| compound | symmetry | case | functional | remark | result |
|---|---|---|---|---|---|
| triclinic Fe8La4Ca3Ba9O30 | P1, no. 1 | (10-1) face | r²SCAN+U | may be polar | γ_surf 1.0 J m-2 |
| trigonal Ga6CuIr3 | P3m1, no. 156 | - | r2SCAN meta-GGA | - | D_calc 11.25 g/cm^3; energy relative to competing phases 68 meV per atom; cohesive energy 4.60 eV per atom; electronic density of states at the Fermi level N(E_F) 0.37 per eV per atom |
| KSr7Ir4Ta4O24 | P-4 | - | r2SCAN meta-GGA | - | D_calc 8.34 g/cm^3; energy relative to competing phases 10 meV per atom; cohesive energy 6.16 eV per atom; electronic density of states at the Fermi level N(E_F) 0.27 per eV per atom |
| orthorhombic Sr5As2Te2 | Cmcm, no. 63 | (130) face | r²SCAN+rVV10 | - | γ_surf 0.5 J m-2 |
| tetragonal RhLi4H4 | I4/m, no. 87 | - | r2SCAN meta-GGA | - | calculated electronic band gap 0.0 eV |
| trigonal Zr2ZnCdN4 | P3m1, no. 156 | - | HSE06 hybrid DFT | - | net magnetic moment μ 0.0 μ_B/atom |
| trigonal Sn4Pt3Pd | P-3m1, no. 164 | (10-11) face | r2SCAN meta-GGA | - | γ_surf 1.1 J m-2 |
| orthorhombic Pd5Mg2Te | Pbam, no. 55 | (010) face | r2SCAN meta-GGA | - | energy of hydrogen adsorption with the regularized-restored SCAN (r²SCAN) functional -0.66 eV; energy of sulfur adsorption with the regularized-restored SCAN (r²SCAN) functional -1.74 eV; E_ads(H) − E_ads(S) (r2SCAN) 1.07 eV |